First-principles data

Q: What does rev-vdW-DF2 give for a neutral W interstitial in WMoTe4 (P-3m1) (36-atom cell)?
A: The maximum host-atom displacement is 1.422 Å.

Q: What does PBE give for the (010) facet of Ga2AlNP2 (Cm) (5.5 Å thick)?
A: The mean nearest-neighbour distance is 2.056 Å, the extent of the slab's atomic coordinates along the surface normal is 4.280 Å and the separation of the closest pair of atoms is 1.810 Å.

Q: What does MACE-MPA-0 (machine-learned potential) give for ordered Ba0.5Sr0.25Ca0.25TiO3 (I4/mmm)?
A: The volume per atom is 12.6 Å^3/atom.

Q: What does PBE+D3(BJ) give for BiSbSeTe2 (R3m) (remark: doubtful: the gap is so narrow that the bands may be inverted)?
A: The m_e* is 0.14 mₑ.

Q: What does PBE+D3(BJ) give for a sheet of 3R-MoSe2 (R3m) (5 layers)?
A: The cleavage energy E_cl is 0.57 J/m².

Task: estimate the LDA result for the (100) surface of Au3CuSn4 (C2/m) (16.1 Å film).
Answer: WF 4.49 eV

Task: estimate the PBE result for a film with its surfaces parallel to the (11-20) planes of MoC (thickness: approx. 7 Å).
Answer: average DOS within approximately ±0.2 eV of the Fermi level 0.446 states/eV per atom

Q: What does LDA give for a two-dimensional crystal of BiSb3S2Te4?
A: The electron affinity is 4.59 eV.